{"formula": "IrRuTi2", "sg": "P4/mmm, tetragonal", "xc": "DFT-r2SCAN", "DOS at the Fermi level (SOC included) [per eV per atom]": 0.68, "SOC-corrected cohesive energy [eV per atom]": 6.31}
{"formula": "Ag2MnB2O6", "sg": "R-3, rhombohedral", "xc": "r2SCAN+U", "Ag 4d electron count per atom (filled states)": 9.9, "Ag 4d-band center vs. VBM (occupied states) [eV]": -1.66, "Mn 3d electron count per atom (filled states)": 4.8, "Mn 3d-band center vs. VBM (occupied states) [eV]": -4.53, "B 2p electron count per atom (filled states)": 1.0, "B 2p-band center vs. VBM (occupied states) [eV]": -5.34}